Calculated properties

formula; space group; theory; remark; electron effective mass m* [m0]
InGaSe3; Cc, no. 9; rev-vdW-DF2; -; 0.12
AgZn2I5; P1; r2SCAN; -; 0.34
dicalcium germanate (Ca2GeO4); Ama2, no. 40; PBEsol; -; 0.42
BeCdHgS3; P3m1, no. 156; rMGGAC; -; 0.22
Cs2NaNbSe4; I-42m, no. 121; HSE06; -; 0.79
ZnTiN2; P3m1; LDA; -; 1.37
Mg2Cd4SeSTe4; C2, no. 5; PBEsol; -; 0.07
Li4RaSb2; R-3m, no. 166; LDA+SOC; doubtful: the gap is so narrow that the bands may be inverted; 0.33
Cs2TeI6; Fm-3m; PBEsol; -; 0.24
ordered Mg0.25Hg0.75Se0.25Te0.75; R3m, no. 160; HISS; -; 0.05
LuInSe2; Cm; BEEF-vdW; doubtful; 0.47
LaBiSc2O6; Imm2, no. 44; TASK; -; 0.81
ordered Na0.5K0.5Se0.5S0.5; P3m1, no. 156; r2SCAN; -; 0.29
Na2Li2SrP2; R-3m, no. 166; r2SCAN; -; 0.42
Al3InGa2As2P4; C2, no. 5; r2SCAN; -; 0.37
BeHg2Te3; P3m1, no. 156; AK13; -; 0.08